Calculations on the reaction Si2H6(g) → SiH3* + SiH3* (dissociative adsorption) at two neighbouring rebonded atoms at a step's foot (bare Si and bare Si) on otherwise H-passivated Si(001)-2×1 surface with rebonded SB steps (surface supercell of 4.73 nm²) with r²SCAN+rVV10 yield a length of the new Si-Si bond in the product (shorter of two) of 2.34 Å and a length of the new Si-Si bond in the product (longer of two) of 2.35 Å.